Calculated properties

V3Mo3Al2 in R32 was studied in r2SCAN meta-GGA, where its spin wave stiffness equals 586 meV Å² and its exchange stiffness equals 2.3 pJ/m.